quartz (silicon(IV) oxide) (P3<sub>2</sub>21, trigonal), (Ge<sub>Si</sub>–B<sub>Si</sub>) defect complex, charge -1, atom: B with 4 O at 1.47 to 1.49 Å, part of the defect; PBEsol ΔSCF on r2SCAN geometries (remark: such values missed their lab check, which had only other elements); B 1s core-level shift with respect to B_Si in the -1 charge state: -0.05 eV